a free-standing (010) film of 4 cation layers cut from polar orthorhombic (Pca21) Hf0.5Zr0.5O2, polar axis c, Hf and Zr in alternate planes, with 2 H2O taken up on each face per 27 Å² cell | one-shot HSE06 on r2SCAN+rVV10 orbitals and geometries (remark: not checked against measurements) | total energy referenced to the bulk monoclinic (P21/c) crystal and isolated H₂O molecules at T = 0 K 39.6 meV per cation
ferroelectric lithium niobate, Fe_Li center | DFT-r2SCAN | on-site magnetic moment of Fe in the +7 charge state, integrated over the PAW sphere 2.47 μB | on-site magnetic moment of Fe in the +4 charge state, integrated over the PAW sphere 2.48 μB | on-site magnetic moment of Fe in the +2 charge state, integrated over the PAW sphere 4.10 μB | on-site magnetic moment of Fe in the +1 charge state, integrated over the PAW sphere 3.68 μB | on-site magnetic moment of Fe in the 0 charge state, integrated over the PAW sphere 3.43 μB | on-site magnetic moment of Fe in the -1 charge state, integrated over the PAW sphere 3.35 μB
amorphous indium gallium zinc oxide with an atomic ratio of In:Ga:Zn = 3:2:1, O atom (bonded to 2 In and 1 Zn; to 2 In and 2 Zn without the defect; 3.17 Å from the defect) at an O vacancy (charge +2; the missing O was bonded to 1 In, 1 Ga and 2 Zn; nearest metals Ga at 2.3 Å, Zn at 2.3 Å, Zn at 2.5 Å, In at 2.6 Å and Zn at 3.1 Å) | DFT-r2SCAN (remark: not checked against measurements; a learned potential made the glass; without the cell's charged background, about 0.2 eV higher per unit of positive charge; with the core hole its sign may differ) | O 1s binding energy shift without final-state effects, relative to the O average in the defect-free film -0.30 eV | initial-state O 1s core-level shift (CLS) from the same atom's binding energy in the pristine structure -0.17 eV
amorphous InGaZnO4 (cooled at 3 K/ps), O atom (neighbours Ga at 1.85 Å (which has 5 O), Zn at 2.15 Å (4 O), In at 2.23 Å (6 O), In at 2.25 Å (5 O); 2.44 Å from the defect) at an O vacancy (charge +2; the missing O was bonded to 2 In and 1 Ga; nearest metals Ga at 2.3 Å, In at 2.5 Å, Zn at 2.6 Å, In at 2.9 Å and Zn at 3.2 Å), 1 eV broadening, energy scale calibrated to ZnO's measured peak | r2SCAN with half a core hole (remark: not checked against measurements; a learned potential made the glass; includes a lasting rearrangement of the glass) | O K-edge XAS peak cross-section (1st of 4 peaks) 1.35 Mb | O K-edge XAS intensity at the top of peak 2 of 4 (as a cross section) 0.73 Mb | O K-edge XAS peak height (absolute cross section, 3rd of 4 peaks) 0.62 Mb | O K-edge NEXAFS peak height (absolute cross section, 4th of 4 peaks) 0.54 Mb